Calculated properties

Within r2SCAN+rVV10, AgPaCl6 [C2/m] is found to have a calculated smallest valence-to-conduction band separation at the same k-point of 1.60 eV and a calculated Eg^SOC of 1.43 eV.